DFT results

At the r2SCAN on HSE06 geometries level, a Nb–Zn defect pair (Nb_Sn–Zn_Sn) in rutile SnO₂ (P4₂/mnm, #136) (charge 0, spin 1/2, about Cs symmetry, nucleus: Sn with 6 O at 2.00 to 2.17 Å, 2.17 Å from the atom with the most spin) (remark: the isotropic part lacks core polarization) shows an isotropic component of the tin-119 hyperfine tensor of 125 MHz and a ¹¹⁹Sn dipolar hyperfine coupling T (A∥ = a_iso + 2T) of 6.00 MHz.